Q: What does r2SCAN+rVV10 give for the reaction [C6H6N]* + HfCp(OMe)3 → OMe* + [C6H6N]Hf(C5H5)(OMe)2 (HfCp(OMe)3 = (cyclopentadienyl)trimethoxohafnium) at a full inhibitor layer of aniline (bound by aniline + OH* → C6H6N* + H2O; 4.2 per nm²), less one molecule per cell, on amorphous HfO2 with 6.7 OH per nm² (1.19 nm² cell) (remark: not checked against measurements; one patch of a glass that a learned potential made)?
A: The net reaction energy with reactants and products at infinite separation is 0.23 eV.

Q: What does r2SCAN+rVV10 give for the reaction OH* + PhPO3H2 → C6H6O3P* + H2O (PhPO3H2 = phenylphosphonic acid) on methylated amorphous SiO2 (a model of SiOCH), with 2.8 Si-CH3 and 1.4 OH per nm² (1.45 nm² cell) (remark: not checked against measurements; one patch of a glass that a learned potential made; the slab may have a lower form)?
A: The final-state energy with products adsorbed, relative to reactants at infinite separation is -0.83 eV, the net reaction energy with reactants and products at infinite separation is -0.34 eV, the E(separated products) − E(separated reactants), with the surface annealed is -0.53 eV and the by-product desorption energy is 0.49 eV.

Q: What does RPBE//r2SCAN+rVV10 give for the reaction F* + MoO2Cl2 → MoO2FCl2* (bound by one of its O in the place of that F) on (111)-oriented TiN terminated by a full monolayer of fluorine instead of the next plane of nitrogen (0.93 nm² cell) (remark: not checked against measurements; other bonds change too)?
A: The final-state energy with products adsorbed, relative to reactants at infinite separation is 0.02 eV.